First-principles data

Q: What does GGA-PBEsol give for Al2CaC2 (P-3m1, No. 164)?
A: The harmonic mean of the directional hole effective masses is 0.461 mₑ, the polycrystalline shear modulus in the Voigt-Reuss-Hill approximation is 113.0 GPa, the E_Hill is 263.1 GPa, the elastic modulus C11 is 306.7 GPa and the elastic modulus C12 is 63.76 GPa.

Q: What does MACE-MPA-0 (machine-learned potential) give for SnP3 (Pmm2, No. 25) (remark: doubtful: it relaxed to a cell whose proportions differ from the given one's by over 8%)?
A: The formation enthalpy is 0.1 eV atom⁻¹.

Q: What does WC give for Ga2InB2As5 (R3m, No. 160) (remark: doubtful: it includes the strain energy of another functional's geometry)?
A: The formation enthalpy is 0.1 eV atom⁻¹.

Q: What does WC give for B2 RuSi?
A: The mean density of states in a window of roughly ±0.4 eV centred on E_F is 0.164 states/eV per atom.

Task: estimate the HSE result for PdCsI3 (C2/m, No. 12).
Answer: average volume per atom 47 Å3/atom

Task: estimate the PET-OMAD-S (machine-learned potential) result for Pt5Tl (Cmmm) (remark: without LO-TO splitting).
Answer: ω_max(Γ) 172 cm-1

Task: estimate the r²SCAN result for MgLaAgSi2 (I-4m2) (remark: doubtful).
Answer: Drude plasma energy ħω_p averaged over directions 3.162 eV and ab-plane unscreened plasma frequency 3.092 eV

Q: What does HSE give for AuCaB (P-6m2, No. 187)?
A: The mean density of states in a window of roughly ±0.2 eV centred on E_F is 0.514 states/eV per atom.

Q: What does GGA-PBEsol give for Zn3HfAg2 (P4/mmm, No. 123) (keeping the Mg2HfZn3 lattice)?
A: The mean density of states in a window of roughly ±0.2 eV centred on E_F is 0.442 states/eV per atom, the Drude plasma energy ħω_p averaged over directions is 5.608 eV, the ab-plane unscreened plasma frequency is 5.918 eV, the Drude ħω_p (c-axis component) is 4.928 eV, the mean ρ_0 × λ over crystal directions is 11.16 10⁻¹⁶ Ω m² and the product of resistivity and electron mean free path in the ab plane is 9.751 10⁻¹⁶ Ω m².

Task: estimate the r²SCAN+SOC result for 312 MAX phase Ti3C2Ge (biaxial ε_∥ = +1.6%, (0001) plane).
Answer: mean density of states in a window of roughly ±0.4 eV centred on E_F 0.320 states/eV per atom, elastic strain energy 7.955 meV atom⁻¹ and half-trace of the in-plane stress tensor (compression negative) 6.383 GPa

Task: estimate the HISS result for hexagonal Gd2O3 (P-3m1) (-3.6% biaxial strain in the (10-10) plane).
Answer: magnetic moment per atom 2.8 μ_B/atom

Q: What does PBEsol+DMFT give for ordered Hf0.5Ti0.5Ge2 (Amm2, No. 38) (biaxial ε_∥ = +2.4%, (001) plane)?
A: The largest lasting magnetic moment of any d shell in the paramagnetic regime is 0.099 μB, the largest instantaneous d-shell moment m_inst is 1.631 μB and the mass enhancement factor is 1.074.

Q: What does HSE give for AgCoP (F-43m) (on the lattice of RhCoP)?
A: The calculated E_g is 0.0 eV.

Q: What does optPBE-vdW give for BaRbAs (P6_3/mmc, No. 194)?
A: The average volume per atom is 35 Å3/atom.

Q: What does BLYP give for PtIrLa (P-6m2, No. 187) (keeping the LaIrNi lattice)?
A: The mean density of states in a window of roughly ±0.2 eV centred on E_F is 0.429 states/eV per atom and the Fermi velocity averaged over the Fermi surface is 2.369 10⁵ m/s.

Task: estimate the HSE result for CaSb2S3O (Cm, No. 8) (keeping the CaIn2S3O lattice).
Answer: calculated E_g 1.6 eV